Simulation summary

the gas-phase dissociative electron attachment e⁻ + BBr2I → BBrI⁻ + Br | r2SCAN-D4//ωB97X-D3(BJ) (remark: not checked against measurements) | reaction threshold energy from thermochemistry at 0 K 2.54 eV